DFT results

Within DFT (r2SCAN), CsCu2F7 (space group C2/c) is found to have a Cu–F nearest-neighbor distance of 1.73 Å and a Cs–F nearest-neighbor distance of 2.97 Å.

Y6SiP2S3 (space group C2/m) was studied in DFT (r2SCAN), where its mean net atomic charge of Y from Bader analysis equals 1.80 e, its mean net atomic charge of Si from Bader analysis equals -2.10 e, its mean net atomic charge of P from Bader analysis equals -1.99 e and its mean net atomic charge of S from Bader analysis equals -1.57 e.

Within DFT (r2SCAN), PdCu5Ge2 (space group Pbam) is found to have a CIE 1976 lightness of 85, a CIELAB a* (+ red, − green) of 1, a color parameter b* of 19 and a C* of 19.

CaNi2(PO4)2 (space group R-3) was studied in r2SCAN+U, where its bulk modulus B_0 equals 92 GPa.